Computed values

Task: estimate the r2SCAN result for Ir2SnTi [I4/mmm, No. 139].
Answer: colour CIELAB (L*) 77, colour CIELAB (a*) 1, colour CIELAB (b*) -3 and colour CIELAB (C*) 3

Q: What does r2SCAN+rVV10 give for Ga2Se4Yb [Cccm, No. 66]?
A: The resistivity times mean free path along worst axis is 613 ×10⁻¹⁶ Ω m².

Task: estimate the r2SCAN result for LiPa5Se8 [I-4, No. 82].
Answer: energy of formation -1.51 eV per atom

Q: What does HSE06 give for BaCoO5Y2 [Pnma, No. 62]?
A: The sizes of the largest moments within atomic spheres (Co) is 2.52 μB.

Q: What does r2SCAN give for CaLi3N3Re [R-3, No. 148]?
A: The electrons per atom (filled shells, Re 5d) is 5.0, the band centre from the valence band top (filled shells, Re 5d) is -4.72 eV, the electrons per atom (filled shells, N 2p) is 4.5 and the band centre from the valence band top (filled shells, N 2p) is -3.86 eV.

Q: What does r2SCAN give for CoGeNiTi [I-4m2, No. 119]?
A: The states at the Fermi level per eV per atom of its element (Ti 3d) is 0.48, the states at the Fermi level per eV per atom of its element (Co 3d) is 0.38, the states at the Fermi level per eV per atom of its element (Ni 3d) is 0.36, the states at the Fermi level per eV per atom of its element (Ge 4s) is 0.009 and the states at the Fermi level per eV per atom of its element (Ge 4p) is 0.13.

Task: estimate the r2SCAN+rVV10 result for Br8CsGa2Rb [R-3, No. 148].
Answer: energy above hull 11 meV/atom, cohesive energy 3.01 eV/atom and density 3.82 g/cm³

Task: estimate the r2SCAN result for PrYbS3 [Cmcm].
Answer: energy of formation -2.22 eV per atom

Q: What does r2SCAN give for GeSe3Y4 [Cmmm, No. 65]?
A: The states at the Fermi level is 0.33 per eV per atom.

Task: estimate the r2SCAN result for RhRuY2 [P4/mmm, No. 123].
Answer: mean Bader basin volume (Y) 14.4 Å³, mean Bader basin volume (Ru) 25.0 Å³ and mean Bader basin volume (Rh) 24.9 Å³

Q: What does r2SCAN give for BaFS [C2/m, No. 12]?
A: The mean Bader basin volume (Ba) is 24.7 Å³, the mean Bader basin volume (S) is 29.1 Å³ and the mean Bader basin volume (F) is 14.6 Å³.

Q: What does r2SCAN give for CaO9UV2 [Pmn2_1, No. 31]?
A: The mean Bader basin volume (Ca) is 12.2 Å³, the mean Bader basin volume (U) is 14.3 Å³, the mean Bader basin volume (V) is 7.7 Å³ and the mean Bader basin volume (O) is 17.6 Å³.

Task: estimate the r2SCAN result for AuCu6Ga2 [Immm, No. 71].
Answer: theoretical band gap with spin-orbit coupling 0.00 eV

Q: What does r2SCAN give for Sc2ZnAl5 [Pbam]?
A: The resistivity times mean free path along worst axis is 16.8 ×10⁻¹⁶ Ω m².

Q: What does r2SCAN+rVV10 give for CaLaY2Sb4 [P2/m]?
A: The unscreened plasma energy of free electrons is 2.69 eV, the least unscreened plasma energy over polarisations is 2.39 eV, the lowest plasmon is 14.27 eV, the sunlight absorbed by an opaque piece is 63 %, the daylight through a 10 nm film is 48 % and the width of hyperbolic range is 0.00 eV.

Task: estimate the HSE06 result for CuO6PdTe [C2/c, No. 15].
Answer: theoretical least direct gap 2.75 eV and theoretical band gap with spin-orbit coupling 2.66 eV